ordered ZnSe$_{0.2}$S$_{0.8}$ (P3m1, #156), S vacancy (VS); the study of a defect (r²SCAN+rVV10, against HSE06's band edges); defect formation energy E$_f$ (E$_F$ at midgap, most favorable chemical potentials) 1.99 eV